| Crystal | Space group | System | observed | Method | Remark | Result |
|---|---|---|---|---|---|---|
| Fe₆CoNi₃ | P4mm, #99 | Pt(Ni) (site 3 of 3), 16.7% Pt doping | - | r2SCAN+rVV10 | - | DOS within ~0.4 eV of EF 0.741 states/eV per atom; spin polarization near the Fermi level -62.76 %; net magnetic moment of the simulation cell (spin only) 41.5 μB; largest atomic spin magnetic moment 3.023 μB |
| ZrTa₂MoS₈ | Pmm2, #25 | - | - | SCAN+rVV10 | - | calculated band gap 0.0 eV |
| (101) HfCuGe₂ surface | P4/nmm, #129 | thickness t = 6.9 Å | - | HSE06 | - | E_vac − EF 5.0 eV |
| CdO (cadmium monoxide) | Pm3̄n, #223 | - | CdO (fcc, Fm-3m): formation enthalpy -258.2 kJ/mol (298 K) | PBEsol | - | formation energy per atom -0.9 eV/atom |
| Mo₄Al₃ | I4/mmm, #139 | W(Mo) (next to 6 Al and 8 Mo), 1-in-20 replacement | - | HSE06 | - | substitution energy 0.3 eV |
| InCr₄CoSe₈ | F4̄3m, #216 | Co(Se)⁰ (next to 1 Co and 3 Cr), simulation box of 28 atoms | - | r2SCAN | - | DOS within ~0.4 eV of EF 0.251 states/eV per atom; spin polarization near the Fermi level 39.63 %; net magnetic moment of the simulation cell (spin only) 20.97 μB; largest atomic spin magnetic moment 3.179 μB |
| NiCu₃Al₂ | P3m1, #156 | - | - | r2SCAN | - | DOS within ~0.4 eV of EF 0.490 states/eV per atom |
| Ni5Si2 | Cccm | neutral Ni vacancy (12-fold site), 28-atom cell, Si-rich | - | HSE06 | doubtful: it includes the strain energy of another functional's geometry | formation enthalpy 0.6 eV |
| CaMgAu₂ | P4/mmm, #123 | Mg(Ca)⁰, 32-atom supercell, referenced to the pure elements | - | HSE06 | doubtful: it includes the strain energy of another functional's geometry | formation enthalpy 0.4 eV |
| akimotoite (magnesium metasilicate) | - | Sb(Si), 1-in-8 replacement | - | PBEsol | - | substitution energy 6.7 eV |
| (001) Ti₂Sn surface | Cmcm, #63 | thickness t = 8.9 Å | - | PBEsol | - | E_vac − EF 4.3 eV |
| (010) CsHgBrI₂ surface | P2₁/m, #11 | thickness t = 16.8 Å | - | HSE06 | - | calculated band gap 3.3 eV |